{"compound": "α-cristobalite SiO2(101) with 4.9 single silanols per nm²", "system": "etch step (*CH2)2(*O)SiF + CH3F(g) → (*CH2)(*O)SiF2 + *CH2(CH3) (CH3F breaking the Si-C back bond; CH2 in place of two of the site's O neighbours), 1.63 nm² cell", "method": "ωB97M-V//r2SCAN+rVV10", "remark": "not checked against measurements", "adsorption energy of the reactant in the initial state, negative when bound [eV]": -0.43, "E(product) − E(separated reactants) [eV]": 1.21, "E_rxn at the lowest-energy site found, separated reactants → product [eV]": -1.34}
{"compound": "Si(110)-H surface", "system": "reaction BCl3(g) + H* → BCl2* + HCl(g) (exchange with a surface group; the two bonds swap partners) at a surface Si atom, 1.25 nm² slab cell", "method": "ωB97M-V//r2SCAN+rVV10", "remark": "not checked against measurements", "ΔE_ads before reaction (negative if bound) [eV]": -0.33, "energy of reaction between isolated reactants and isolated products [eV]": 0.80, "energy change from separated reactants to products still adsorbed on the surface [eV]": 0.65, "E_des (product) [eV]": 0.16}
{"compound": "(111) surface of germanium with one Cl atop every top-layer Ge atom", "system": "etch step (*Ge)3GeCl + H(g) → (*Ge)2GeHCl + *Ge• (H• breaking the Ge-Ge back bond), lateral cell area of 1.25 nm²", "method": "HSE06-D3(BJ)//r2SCAN+rVV10 with a ωB97M-V cluster correction", "remark": "not checked against measurements", "adsorption energy of the reactant in the initial state, negative when bound [eV]": 0.00}
{"compound": "Si0.5Ge0.5(100)-(2×1), with one F on each dimer atom", "system": "etch step (*GeF)(*Si)2SiF + HF(g) → (*GeF)(*Si)SiF2 + *SiH (HF breaking the Si-Si back bond), at the Si that starts bonded to F at 1.60, Si at 2.35, Si at 2.36 and Ge at 2.47 Å, whose 2.36 Å bond breaks, 1.22 nm² cell", "method": "HSE06-D3(BJ)//r2SCAN+rVV10", "remark": "not checked against measurements; one random arrangement of the alloy", "energy of adsorption before reaction (negative = favourable) [eV]": -0.48, "E(product) − E(separated reactants) [eV]": -0.68}